formula	symmetry	theory	E_f [eV per atom]
Nb4NiRu5	No. 12	r2SCAN meta-GGA	-0.26